r2SCAN+rVV10 run on orthorhombic Cu2CdSnTe2Se2 in Fmm2, no. 42, 300 K finished: cubic anharmonicity of the forces at classical thermal amplitudes as a percentage of the harmonic term = 23, percentage of the inverse lifetime of heat-carrying phonons due to four-phonon collisions = 19, percent of lattice heat conduction due to interband phonon tunneling = 2
r2SCAN run on orthorhombic ZnInON in Pca2_1, no. 29 finished: percent a-axis strain at 1% volumetric strain = 0.35, relative change in lattice constant b (%) for a volume expansion of 1% = 0.26, Δc/c (%) per 1% ΔV/V = 0.39